{"compound": "AgNiInF6", "space_group": "P-31c", "method": "r2SCAN+U", "isochoric specific heat at 298 K [J/(g K)]": 0.492}
{"compound": "Co2O(PO4)", "space_group": "C2/c", "method": "r2SCAN+U", "vibrational free energy (50 K) [meV/atom]": 83, "vibrational free energy (100 K) [meV/atom]": 82, "vibrational free energy (200 K) [meV/atom]": 74, "vibrational free energy (298 K) [meV/atom]": 61, "vibrational free energy (600 K) [meV/atom]": -15, "vibrational free energy (1000 K) [meV/atom]": -168}
{"compound": "27R-SiC", "space_group": "R3m", "method": "DFT (r2SCAN)", "largest longitudinal e [C/m²]": 0.09, "largest longitudinal d [pC/N]": 0.2, "largest shear d [pC/N]": 0.2, "size of hydrostatic d [pC/N]": 0.1, "largest longitudinal g [mV m/N]": 1.9, "largest thickness coupling k2 [%]": 0.0}
{"compound": "Mg3(BO3)(OH)3", "space_group": "P63/m", "method": "DFT (r2SCAN)", "rms displacement along one axis at 0 K (Mg) [Å]": 0.050, "rms displacement along one axis at 0 K (H) [Å]": 0.147, "rms displacement along one axis at 0 K (B) [Å]": 0.050, "rms displacement along one axis at 0 K (O) [Å]": 0.056}